Calculations on Cs2PdCl4 (P4/mmm) with HSE06 yield a total magnetic moment per atom of 0.0 μ_B/atom.
With r²SCAN, we obtain for Mn2FeGe3 (Cmmm, #65) a total magnetic moment per atom of 1.0 μ_B/atom.
With r²SCAN+rVV10, we obtain for TaNiGa (F-43m) a total magnetic moment per atom of 0.0 μ_B/atom.
With PBE, we obtain for LiMnCoGe (F-43m, #216) a total magnetic moment per atom of 0.8 μ_B/atom.
Calculations on Dy2AlGe2 (P4/mbm, #127) with PBE (remark: 4f moments left out) yield a total magnetic moment per atom of 0.0 μ_B/atom.
Calculations on ZrTiAl (P63/mmc, #194) with r²SCAN yield a total magnetic moment per atom of 0.0 μ_B/atom.
Calculations on AgPdF3 (R-3c) with r²SCAN yield a total magnetic moment per atom of 0.0 μ_B/atom.
Calculations on RbSbB2O6 (Pmn21, #31) with r²SCAN yield a total magnetic moment per atom of 0.0 μ_B/atom.
Calculations on Li4FeAuCl8 (Cmmm) with r²SCAN+U yield a total magnetic moment per atom of 0.0 μ_B/atom.
Calculations on CoAuS2 (R-3m) with PBE yield a total magnetic moment per atom of 0.0 μ_B/atom.
Calculations on InHf2NbO8 (P1, #1) with r²SCANh yield a total magnetic moment per atom of 0.0 μ_B/atom.
Calculations on CaN2 (I4/mmm, #139) with PBE yield a total magnetic moment per atom of 0.0 μ_B/atom.
Calculations on YMn4Al8 (I4/mmm, #139) with PBE yield a total magnetic moment per atom of 0.0 μ_B/atom.
Calculations on LiCrVF6 (P-31c) with HSE06 yield a total magnetic moment per atom of 0.7 μ_B/atom.
Calculations on Cs2K3Zn5As5 (Amm2, #38) with r²SCAN+rVV10 yield a total magnetic moment per atom of 0.0 μ_B/atom.
Calculations on CsF (P63/mmc, #194) with r²SCANh yield a total magnetic moment per atom of 0.0 μ_B/atom.
With PBE, we obtain for Na2GeO3 (Cmc21) a total magnetic moment per atom of 0.0 μ_B/atom.
With PBE, we obtain for HoTaOsIr (F-43m, #216) (remark: 4f moments left out) a total magnetic moment per atom of 0.0 μ_B/atom.
Calculations on Cs2GeCl6 (Fm-3m) with r²SCAN+rVV10 yield a total magnetic moment per atom of 0.0 μ_B/atom.
Calculations on K2LiScAs2 (Ibam, #72) with HSEsol yield a total magnetic moment per atom of 0.0 μ_B/atom.
With PBE, we obtain for V7Pd (Im-3m, #229) a total magnetic moment per atom of 0.0 μ_B/atom.
With r²SCAN+rVV10, we obtain for CsNaSn2Se5 (P-1, #2) a total magnetic moment per atom of 0.0 μ_B/atom.
With r²SCAN, we obtain for cubic Mn2RuGa a total magnetic moment per atom of 0.0 μ_B/atom. In the lab, Mn2RuGa (C1b, F-43m) shows a saturation moment per atom of 0.1 μB (cubic film).
With r²SCAN, we obtain for Li2EuAlO4 (I-42m, #121) a total magnetic moment per atom of 0.8 μ_B/atom.